DFT results

1. zinc-blende InP (F-43m), In on P's site, charge +2, spin 1, about C3v symmetry, nucleus: In with 4 P at 2.54 to 2.57 Å, 6.49 Å from the atom with the most spin, mean of 6 alike: r²SCAN on HSE06 geometries (remark: the ground state is unsure; the isotropic part lacks core polarization; in a test radical the isotropic part was over 25% off the all-electron value) isotropic hyperfine coupling constant a_iso for ¹¹⁵In 20.7 MHz, ¹¹⁵In anisotropic HF coupling A_aniso (A∥ = A_iso + 2A_aniso) 3.50 MHz
2. InGaZnO4 (P2/m), W at the In position paired with an In monovacancy (WIn–VIn), Ga and Zn ordered in rows, charge -1, spin 1/2, on the In site with 6 O at a mean 2.19 Å and the In site with 6 O at a mean 2.19 Å, about C1 symmetry, nucleus: In with 6 O at 2.15 to 2.25 Å, 3.35 Å from the atom with the most spin: r²SCAN on HSE06 geometries (remark: sensitive to the k-mesh; the isotropic part lacks core polarization) isotropic hyperfine coupling constant a_iso for ¹¹⁵In 511 MHz, ¹¹⁵In anisotropic HF coupling A_aniso (A∥ = A_iso + 2A_aniso) 4.39 MHz
3. bixbyite In2O3 (Ia-3), N on O's site next to a vacancy of In, charge +1, spin 1/2, on the In site with 6 O at a mean 2.19 Å, about C1 symmetry, nucleus: In with 6 O at 2.15 to 2.33 Å, 3.49 Å from the atom with the most spin: PBEsol on HSE06 geometries (remark: this charge is never the stable one; the isotropic part lacks core polarization) isotropic hyperfine coupling constant a_iso for ¹¹⁵In 58.5 MHz, ¹¹⁵In anisotropic HF coupling A_aniso (A∥ = A_iso + 2A_aniso) 2.03 MHz